{"compound": "SiO2(101) surface in the α-cristobalite phase with a silanol number of 4.9 OH/nm² (single silanols)", "system": "etch step (*O)SiF3 + HCOOH(g) → *OH + SiF3(OCHO)(g) (HCOOH breaking the last Si-O back bond; once the site has reacted with 2 HF), in-plane cell area of 1.63 nm²", "method": "r2SCAN+rVV10", "remark": "the saddle covers only a later part of the step; the saddle may be that of another motion", "calculated electronic gap of the thin slab model at the TS geometry, counting surface states [eV]": 5.90}
{"compound": "β-Si3N4(0001) slab with 6.0 NH2 and 6.0 NH surface sites per nm²", "system": "reaction N-H* + Ti(OEt)4 → N-Ti(OEt)3* + EtOH (first ligand exchange), simulation cell of area 1.50 nm²", "method": "HSE06-D3(BJ)//r2SCAN+rVV10", "calculated thin-slab band gap with surface states for the starting surface [eV]": 4.14, "vacuum-referenced highest occupied level of the unreacted slab [eV]": -4.87, "E_LUMO of the slab vs. vacuum (before the step) [eV]": -0.73, "calculated E_gap (thin slab, incl. surface states, TS) [eV]": 3.62, "calculated thin-slab Eg including surface states after reaction and desorption of any gaseous byproduct [eV]": 3.82, "highest occupied level of the slab relative to the vacuum level after the reaction and removal of any gaseous product [eV]": -4.67}